{"formula": "the reaction BH2N(C(CH3)(NCH3))(CH3)* → BHN(C(CH3)(NCH3))(CH3)* + H* on Ru(0001)", "xc": "optB88-vdW//rev-vdW-DF2", "remark": "not checked against measurements", "ΔE_rxn (species adsorbed separately) [eV]": -0.10}
{"formula": "decomposition of adsorbed Al(CH2CHCH2)(C2H5) to adsorbed Al(CH2CHCH2) and adsorbed C2H5 on Al/Co-terminated CoAl(110)", "xc": "optB88-vdW//rev-vdW-DF2", "remark": "this method puts whole depositions too far uphill", "ΔE_rxn (species adsorbed separately) [eV]": 0.33}
{"formula": "the reaction CH2C(O)CHC(C)O* + O* → CHC(O)CHC(C)O* + OH* on Rh(211)", "xc": "r2SCAN+rVV10//rev-vdW-DF2", "remark": "not checked against measurements; the slab's lower magnetic state isn't used", "ΔE_rxn (species adsorbed separately) [eV]": -0.04}
{"formula": "the reaction RuCl2(CO)* → RuCl(CO)* + Cl* on Ru/Si-terminated CsCl-type RuSi(110)", "xc": "RPBE//rev-vdW-DF2", "remark": "this method puts whole depositions too far uphill", "ΔE_rxn (species adsorbed separately) [eV]": 0.13}
{"formula": "reaction Ta(HN(CH3)2)(N(CH3)2)2N* → Ta(N(CH3)2)2N* + HN(CH3)2* on N-terminated ε-TaN(10-11)", "xc": "rev-vdW-DF2", "remark": "this method puts whole depositions too far uphill", "ΔE_rxn (species adsorbed separately) [eV]": -1.22}
{"formula": "reaction Ru(acac)2* → Ru(acac)* + acac* on Al-terminated RuAl(100)", "case": "acac: acetylacetonate", "xc": "r2SCAN+rVV10//rev-vdW-DF2", "remark": "this method puts whole depositions too far uphill", "ΔE_rxn (species adsorbed separately) [eV]": 0.81}
{"formula": "hydroxylated wurtzite ZnO(0001), with 5.6 bridging OH per nm²", "case": "reaction OH* + MeSO3H → O3SMe* + H2O (surface group's replacement), 1.08 nm² cell", "xc": "RPBE//r2SCAN+rVV10", "remark": "not checked against measurements; the polar slab has an unscreened field", "best-site reaction energy including product desorption, from separated reactants to separated products (best of the sites found) [eV]": -0.95}
{"formula": "SiBCN (amorphous, 8 at% H, model formula Si28B24N54C8H10)", "case": "reaction B-C + H2 → B-H + H-C of one molecule with one B-C bond, for one typical 1.61 Å bond joining the target B (neighbors: 2 N, 1 C) to the leaving C (neighbors: 1 B, 3 Si, angles to this bond 102°, 110° and 132°)", "xc": "rev-vdW-DF2 on r2SCAN+rVV10 geometries", "remark": "the same calculation in r2SCAN+rVV10 missed its lab check on reaction energies; the glass is a bond-switching model; this glass's gap and easiest reactions may be those of defects", "ΔE_rxn (vs. free molecule + empty glass, negative = favourable) [eV]": 0.30}
{"formula": "splitting of adsorbed SiClI2 into adsorbed SiClI and one iodine adatom on the silicon-terminated (10-11) plane of hexagonal MoSi2", "xc": "rev-vdW-DF2", "remark": "not checked against measurements; the surface itself rearranges", "ΔE_rxn (species adsorbed separately) [eV]": -0.92}
{"formula": "methyl-terminated amorphous SiO2 with residual OH (2.8 Si-CH3 and 1.4 OH per nm²), a model of SiOCH", "case": "reaction O-[C3H9Si]* + Ta(NtBu)(NMe2)3 → O-Ta(NtBu)(NMe2)2* + [C3H9Si]NMe2 (Ta(NtBu)(NMe2)3 = (tert-butylimido)tris(dimethylamido)tantalum) at a full inhibitor layer of (dimethylamino)trimethylsilane (bound by SiMe3(NMe2) + H* → SiC3H9* + C2H7N; 0.7 per nm²), supercell area of 1.45 nm²", "xc": "r2SCAN+rVV10", "remark": "not checked against measurements; one patch of a glass that a learned potential made; the slab may have a lower form", "reaction energy from the separated reactants to the adsorbed products [eV]": -0.46, "E(separated products) − E(separated reactants) [eV]": -0.34}
{"formula": "bare C54-TiSi2(001)", "case": "reaction HfCp2Cl2 → Hf(C5H5)2Cl* + Cl* (HfCp2Cl2 = dichlorobis(cyclopentadienyl)hafnium), 1.57 nm² cell", "xc": "r2SCAN+rVV10", "remark": "not checked against measurements; the slab has a lower form", "reaction energy from the separated reactants to the adsorbed products [eV]": -1.84}
{"formula": "elementary step SiHCl* → SiCl* + H* on the Si-terminated (011) surface of PtSi (axes b < a < c)", "xc": "RPBE//rev-vdW-DF2", "remark": "not checked against measurements", "ΔE_rxn (species adsorbed separately) [eV]": -0.47}
{"formula": "clean Si(001)-(2×1) surface", "case": "reaction Ga(C2H5)3(g) → Ga(C2H5)2* + C2H5* (dissociative adsorption; the two halves go to facing atoms of two dimer rows) at whichever two nearby dimer atoms give the lowest path (bare Si and bare Si), surface supercell of 2.36 nm²", "xc": "HSE06-D3(BJ)//r2SCAN+rVV10", "remark": "not checked against measurements; a state with two lone dangling bonds may have a lower, spin-polarized form", "reaction energy with the separated reactants as the zero of energy, to the product [eV]": -2.99}
{"formula": "breakup of a C6 chain into CCCCC and atomic carbon (all adsorbed) on the (211) face of iridium", "case": "chain-C6: a chain of bare carbon atoms", "xc": "r2SCAN+rVV10//rev-vdW-DF2", "remark": "not checked against measurements", "ΔE_rxn (species adsorbed separately) [eV]": -0.28}
{"formula": "the reaction WI4* → WI3* + I* on Si-terminated tetragonal WSi2(112)", "xc": "RPBE//rev-vdW-DF2", "remark": "this method puts whole depositions too far uphill; the surface itself rearranges", "ΔE_rxn (species adsorbed separately) [eV]": -2.09}
{"formula": "a-HfO2 with an OH site density of 6.7 sites/nm²", "case": "reaction [C2H5O]* + MoCl5 → Cl* + [C2H5O]MoCl4 at a full inhibitor layer of ethanol (bound by EtOH + OH* → C2H5O* + H2O; 5.9 per nm²), less one molecule per cell,, supercell area of 1.19 nm²", "xc": "rev-vdW-DF2//r2SCAN+rVV10", "remark": "not checked against measurements; one patch of a glass that a learned potential made; the separated products may be too high", "E(separated products) − E(separated reactants) [eV]": -0.85}
{"formula": "hydrogenated amorphous silicon-carbon alloy (a-SiC:H) with 42 at.% H (model composition Si40C44H60)", "case": "reaction Si-C + H2O → Si-OH + H-C of one molecule with one Si-C bond, lowest value found among bonds of this type", "xc": "rev-vdW-DF2 on r2SCAN+rVV10 geometries", "remark": "the same calculation in r2SCAN+rVV10 missed its lab check on reaction energies; the glass is a bond-switching model", "ΔE_rxn (vs. free molecule + empty glass, negative = favourable) [eV]": -1.47}
{"formula": "dissociation of adsorbed CH3C(CH)NCHC into adsorbed CH3C(CH)N and CHC on the Si-terminated CoSi2(111) surface", "xc": "RPBE//rev-vdW-DF2", "remark": "not checked against measurements", "ΔE_rxn (species adsorbed separately) [eV]": 0.27}
{"formula": "dissociation of adsorbed SiIN(CH3)2 into SiN(CH3)2* and I* on Si-terminated NbSi2(10-12)", "xc": "optB88-vdW//rev-vdW-DF2", "remark": "not checked against measurements", "ΔE_rxn (species adsorbed separately) [eV]": -0.41}
{"formula": "dissociation of adsorbed AlH(CH3)Cl into AlH(CH3)* and Cl* on Al-terminated Al3Ta(110)", "xc": "RPBE//rev-vdW-DF2", "remark": "this method puts whole depositions too far uphill", "ΔE_rxn (species adsorbed separately) [eV]": 0.36}
{"formula": "Al(CH3)2BrCl* + ScBr2* → Al(CH3)BrCl* + Sc(CH3)Br2* on Al3Sc(111) (Al/Sc termination)", "xc": "r2SCAN+rVV10//rev-vdW-DF2", "remark": "this method puts whole depositions too far uphill", "ΔE_rxn (species adsorbed separately) [eV]": -0.54}
{"formula": "H-covered Si(001)-2×1, with one Ge atom just under the site", "case": "reaction H* + H* → H2(g) (recombinative desorption) at the two atoms of one dimer (Si-H and Si-H), surface supercell of 2.36 nm²", "xc": "HSE06-D3(BJ)//r2SCAN+rVV10", "remark": "not checked against measurements", "ΔE to the non-interacting products (reaction energy) [eV]": 2.18, "energy change of reaction up to the adsorbed products [eV]": 2.10, "E_des of the gaseous product [eV]": 0.08}
{"formula": "bare TiN(100) slab", "case": "reaction HexSH → C6H13S* + H* (by S-H scission, with the H going to the surface's N; HexSH = hexanethiol), supercell area of 1.16 nm²", "xc": "RPBE//r2SCAN+rVV10", "remark": "not checked against measurements", "reaction energy from the separated reactants to the adsorbed products [eV]": 0.39}
{"formula": "clean Y2O3(111) slab with the bixbyite structure", "case": "etch step HF(g) → F (on 3 Y) + H (on 1 O) (HF splitting its H-F bond, starting over Y and O), cell area 1.94 nm²", "xc": "rev-vdW-DF2//r2SCAN+rVV10", "remark": "not checked against measurements", "reaction energy with the separated reactants as the zero of energy [eV]": -2.82}
{"formula": "vitreous CaMgSi2O6", "case": "reaction Si-O + H2O → Si-OH + H-O of one molecule with one Si-O bond, at a representative 1.59 Å Si–O bond, with the attacked Si coordinated by 4 O, and the leaving O by 1 Si and 2 Ca at 129° and 130° to that bond", "xc": "r2SCAN+rVV10", "remark": "this method missed its lab check on reaction energies; a learned potential made the glass; other bonds change too; the search is unsure in glasses with a metal; the attacked bond doesn't fully break", "ΔE_rxn (vs. free molecule + empty glass, negative = favourable) [eV]": 0.32}
{"formula": "dissociation of adsorbed SiClCH3 into adsorbed CH3 and SiCl on the Si-terminated NiSi2(111) surface", "xc": "optB88-vdW//rev-vdW-DF2", "remark": "not checked against measurements", "ΔE_rxn (species adsorbed separately) [eV]": -0.16}
{"formula": "AlHI* dissociation to AlI* + H* at the (110) surface of molybdenum", "xc": "rev-vdW-DF2", "remark": "this method puts whole depositions too far uphill; an adsorbate has partly split", "ΔE_rxn (species adsorbed separately) [eV]": -0.25}
{"formula": "a-TiO2 with an OH site density of 4.1 sites/nm²", "case": "reaction MoCl5 → MoCl4* + Cl* at a full inhibitor layer of butylphosphonic acid (bound by BuPO3H2 + OH* → PC4H10O3* + H2O; 3.4 per nm²), less one molecule per cell,, supercell area of 1.46 nm²", "xc": "optB88-vdW//r2SCAN+rVV10", "remark": "not checked against measurements; one patch of a glass that a learned potential made; the reference layer relaxed to a lower form", "reaction energy from the separated reactants to the adsorbed products [eV]": -0.77}
{"formula": "CHCHCHCHC* dissociation to CHCCHCHC* + H* at the (110) surface of tungsten", "xc": "rev-vdW-DF2", "remark": "not checked against measurements", "ΔE_rxn (species adsorbed separately) [eV]": -0.84}
{"formula": "model native oxide of Cu: Cu2O(100), bridging OH coverage 5.6 per nm²", "case": "reaction O-H* + HfCl4 → O-HfCl3* + HCl at a full inhibitor layer of 3-hexyne (bound by hexyne + H* → C6H11*; 2.8 per nm²), less one molecule per cell,, supercell area of 1.43 nm²", "xc": "HSE06-D3(BJ)//r2SCAN+rVV10", "remark": "not checked against measurements; other bonds change too", "reaction energy from the separated reactants to the adsorbed products [eV]": -1.39, "E(separated products) − E(separated reactants) [eV]": -1.25}
{"formula": "Ir(CH2CHCH2)(CH2CCH2)* → Ir(CH2CHCH2)* + CH2CCH2* over the Si-terminated (011) facet of IrSi (b < a < c)", "xc": "rev-vdW-DF2", "remark": "this method puts whole depositions too far uphill", "ΔE_rxn (species adsorbed separately) [eV]": 0.31}
{"formula": "bond scission in adsorbed SiCl2 yielding SiCl* + Cl* on the Ni/Si termination of NiSi(010) (Miller indices for b < a < c)", "xc": "rev-vdW-DF2", "remark": "not checked against measurements", "ΔE_rxn (species adsorbed separately) [eV]": -0.34}